When BiCuO$_2$ (C2/c) is calculated with r2SCAN+U, the volume per atom is 18.0 Å3/atom.

When V$_2$C (Pnma) (spin-orbit: if heavy) is calculated with r2SCAN meta-GGA, the r2SCAN resistivity of a square wire of width 8 nm at 300 K, including any spin-orbit correction is 70.4 μΩ cm.

When a (100)-oriented Nd$_4$TaN$_5$ surface (C2/m) is calculated with r2SCAN meta-GGA, the γ$_{surf}$ is 1.22 J/m².

When Ge3O3N2 (Cmc21) (temperature: 300, bands: hse06, carriers: electrons, doping: 19) is calculated with strained cells' stresses (r2SCAN), the longitudinal elastic stiffness given to AMSET is 130 GPa.